Calculated properties

Task: estimate the r2SCAN+rVV10 result for the reaction Hf(NMe2)4 → Hf(NMe2)3* + NMe2* (Hf(NMe2)4 = tetrakis(dimethylamido)hafnium) at a full inhibitor layer of diethyl disulfide (bound by Et2S2 → 2 C2H5S*; 2.7 per nm²) on bare W(110) (1.48 nm² cell) (remark: the inhibitors move aside, over an unknown barrier).
Answer: Bader charge of the reacting W atom at the transition state 0.42 e, Bader charge of the reacting Hf atom at the transition state 2.37 e and Bader charge of the reacting N atom at the transition state -1.18 e